DFT results

Crystal  Symmetry  Functional  Result
KInSb  C2/m  r²SCAN+rVV10  In–Sb nearest-neighbor distance 2.91 Å; K–Sb nearest-neighbor distance 3.41 Å
Ag₂Mn₃V₃O₁₂  C2/c  r²SCAN+U  μ_0M_s 0.66 T